DFT results

Au2GaAl3 (Pmmm), at a pressure of 3 GPa by PW91 -> density of states within about 0.2 eV of the Fermi level 0.383 states/eV per atom
HfTiN2 (C2/m), lattice parameters set to HfZrN2 values by DFT (PBEsol) -> density of states within about 0.2 eV of the Fermi level 0.352 states/eV per atom
NiAl (nickel monoaluminide) (C2/m), -2% (010) biaxial strain by SCAN -> density of states within about 0.2 eV of the Fermi level 0.471 states/eV per atom
Sr2RuSnO6 (C2/m) by DFT (PBE) -> density of states within about 0.2 eV of the Fermi level 0.502 states/eV per atom, spin polarisation near the Fermi level -99.88 %, largest spin moment on one atom 1.396 μB
Sc2Ni2SnS (R3m) by DFT (PBE) (remark: doubtful) -> density of states within about 0.2 eV of the Fermi level 0.124 states/eV per atom
TiMoGe2 (P-6m2), +2.4% biaxial strain in the (0001) plane, other dimensions held by DFT (PBE) -> density of states within about 0.2 eV of the Fermi level 0.673 states/eV per atom, mean Fermi velocity 3.348 10⁵ m/s, energy relative to the unstrained cell 15.50 meV/atom, mean in-plane stress, positive in tension 5.983 GPa
AuCuSn2 (P-3m1), [1-100] axis strained uniaxially by -3% by DFT (PBE) -> density of states within about 0.2 eV of the Fermi level 0.347 states/eV per atom, mean Fermi velocity 10.98 10⁵ m/s, uniaxial stress, positive in tension -1.517 GPa
Au (Fm-3m) by WC -> density of states within about 0.2 eV of the Fermi level 0.285 states/eV per atom, mean Fermi velocity 13.37 10⁵ m/s, shear modulus (Hill average) 23.61 GPa, Young's modulus (Hill average) 67.75 GPa, elastic constant C11 191.0 GPa, elastic constant C12 164.7 GPa [expt.: shear modulus 27 GPa (fcc), Young's modulus 80 GPa (fcc, 293 K), C11 194 GPa (single crystal), C12 163 GPa (fcc, 298 K)]
Cd3Zn3C2Te2 (Cmm2) by LAK -> density of states within about 0.2 eV of the Fermi level 0.203 states/eV per atom
TiPdSi2 (Pmc21), -2.4% uniaxial strain along [001] by r2SCAN meta-GGA -> density of states within about 0.2 eV of the Fermi level 0.371 states/eV per atom, energy relative to the unstrained cell 2.364 meV/atom, uniaxial stress, positive in tension -2.305 GPa
LiAuPbN2 (P-4m2) by DFT (PBE) -> density of states within about 0.2 eV of the Fermi level 0.274 states/eV per atom
WBiF (P-6m2), at a pressure of 1 GPa by DFT-LDA -> density of states within about 0.2 eV of the Fermi level 1.182 states/eV per atom